DFT results

GGA-PBEsol predicts that Pb segregated to a substitutional site at the Σ5 (310)[001] STGB in fcc Cu (boundary area 0.20 nm² per lead atom, laterally clamped tension normal to the boundary at 0 K, bicrystal with 40 sites, least width 3.6 Å, boundary spacing 12 Å, clean bicrystal length as gauge length, tension counted positive) (remark: not fully relaxed) has a normal stress (at 24% strain) of 9.3 GPa.
GGA-PBEsol predicts that the (20-21)[1-210] symmetric tilt grain boundary in hcp Ru (loading along the GB normal at 0 K, no Poisson relaxation, 44-site bicrystal cell, narrowest dimension 2.7 Å, GB separation 13 Å, cutoff 450 eV, strain from clean bicrystal length L0, σ > 0 in tension) (remark: not fully relaxed) has a normal stress (at 18% strain) of 27.5 GPa.